DFT results

Within r2SCAN+rVV10, Cs2MgCl4 in Pnma is found to have a ΔH<sub>f</sub> of -2.3 eV/atom.

IrNi<sub>3</sub>La<sub>2</sub>Ge<sub>4</sub> in P-4m2 was studied in r2SCAN meta-GGA, where its ΔH<sub>f</sub> equals -0.7 eV/atom.

C<sub>2</sub>H<sub>6</sub>SeSCl<sub>2</sub> in P2<sub>1</sub> was studied in r2SCAN+rVV10, where its ΔH<sub>f</sub> equals -0.3 eV/atom.

AlLaBa<sub>2</sub>Se<sub>5</sub> in Cmc2<sub>1</sub> was studied in r2SCAN+rVV10, where its ΔH<sub>f</sub> equals -2.0 eV/atom.

Within r2SCAN+rVV10, C<sub>22</sub>H<sub>16</sub>N<sub>2</sub>O<sub>8</sub> in P-1 is found to have a ΔH<sub>f</sub> of -0.3 eV/atom.

Within r2SCAN+rVV10, Sm<sub>2</sub>NdCs<sub>3</sub>Te<sub>6</sub> in C2/m is found to have a ΔH<sub>f</sub> of -1.7 eV/atom.

Au6Zn8Ga in R-3 was studied in r2SCAN meta-GGA, where its ΔH<sub>f</sub> equals -0.2 eV/atom.

Within r2SCAN meta-GGA, Ti<sub>3</sub>Te<sub>2</sub>Se<sub>2</sub> in C2/m is found to have a ΔH<sub>f</sub> of -1.1 eV/atom.